intermetallic Fe4ZnGa(0 1 0) surface [C2/m], slab thickness = 8.1 Å by optB88-vdW → net magnetic moment 1.60 μB/atom
TiCrP8 [C2] by r2SCAN (remark: doubtful) → net magnetic moment 0.03 μB/atom
FeSbO4 [Cmmm] by PBEsol (remark: doubtful: it relaxed to a cell whose proportions differ from the given one's by over 8%) → net magnetic moment 0.75 μB/atom
intermetallic FeZn2 [Cmcm] by PBEsol → net magnetic moment 0.72 μB/atom
intermetallic Pt3Ni(11-20) surface [R-3m], slab thickness = 8.2 Å by HSE03 → net magnetic moment 0.65 μB/atom
intermetallic Co4Pt4Ni [I4/mmm] by HSE06 → net magnetic moment 1.15 μB/atom
intermetallic MnFeAl4 [P4/mmm] by PBEsol → net magnetic moment 0.16 μB/atom
NpAs (neptunium arsenide) [Fm-3m], (0 0 1)-oriented surface, slab thickness = 8.6 Å by LDA → net magnetic moment 1.88 μB/atom
intermetallic FePtCu(0 1 0) surface [Imm2], slab thickness = 9.1 Å by r2SCAN → net magnetic moment 1.17 μB/atom
VF3 (vanadium fluoride) [Pnma], (0 0 1)-oriented surface, slab thickness = 7.8 Å by HSE06 → net magnetic moment 0.50 μB/atom
intermetallic Pd2NiAu [R-3m] by HSE06 (remark: doubtful: the cells may be in different spin or electronic states, so their differences needn't come from the stated change) → net magnetic moment 0.44 μB/atom
Hf2VS2Se4 [Cm], 2D sheet, 2L by r2SCAN+D3(BJ) → net magnetic moment 0.13 μB/atom